Calculated properties

1. Rb₂LiYBr₆ elpasolite (space group Fm3̄m, cubic): DFT (r2SCAN) magnetic moment 0.00 Bohr magnetons per atom
2. Fe3Si2O5(OH)4 (space group P31m): r2SCAN+U (remark: the magnetic order is undecided) magnetic moment 0.67 Bohr magnetons per atom